According to r2SCAN meta-GGA, the C self-interstitial neighboring a Ga substitutional on Si (C_i–Ga_Si) in 4H-SiC (4H polytype, charge 0, Cs symmetry, local vibrational mode: the only one, mainly a stretch of C-C) has an isotope shift of the harmonic wavenumber (¹³C in place of ¹²C at the defect's C) of -35.0 cm-1 and an isotope shift of the harmonic wavenumber (¹³C in place of ¹²C at a C 1.28 Å from the defect's C) of -34.6 cm-1.
According to r2SCAN meta-GGA, Be in an interstitial position neighboring a B substitutional on Ga (Be_i–B_Ga) in GaN (charge +2, Cs symmetry, local vibrational mode: the 3rd highest of 13) has an isotope shift of the harmonic wavenumber (¹⁰B in place of ¹¹B at the defect's B) of 21.1 cm-1.